vdW-DF2 gives W substituting for Cu in Cu2ZnSnSe4 in I-42m (1 in 8) a computed highest occupied to lowest unoccupied eigenvalue gap of 0.000 eV.
optPBE-vdW predicts that Ge substituting for Bi in a sheet of BiSrSe2F (1 in every 4 substituted) has a computed highest occupied to lowest unoccupied eigenvalue gap of 0.000 eV.